DFT results

[r²SCAN+D3(BJ)] Zr₃S₃Se₂Te (space group P3m1), -0.8% biaxial strain in the (0001) plane: cell volume per atom = 24.6 A^3/atom